Simulation summary

compound, space group, system, theory, remark, result
Ir, Fm3̄m, "cleavage along a (111) plane decorated with H interstitials, 15.63 H atoms/nm² (1 per primitive in-plane cell), charge-neutral supercell, cleaved between atomic layers 2.22 Å apart", r2SCAN+rVV10 on r2SCAN geometries, -, "E_seg per H atom (bulk → relaxed cleavage surface, negative values weaken cohesion) -1.53 eV; relative shift of the relaxed separation work from the pure-crystal value -64.8 %"
MoSi2, I4/mmm, "cleavage through a sheet of interstitial H in the (001) plane, C11b structure, 2.44 H per nm² or 1 per 4 primitive cells of the plane, neutral cell, cut between atomic planes 1.33 Å apart, with Si outermost on both sides", RPBE on rescaled r2SCAN geometries, not checked against measurements, "E_seg per H atom (bulk → relaxed cleavage surface, negative values weaken cohesion) -1.80 eV; relative shift of the relaxed separation work from the pure-crystal value -15.9 %; relaxed cleavage energy (sum over both faces) 3.66 J m⁻²"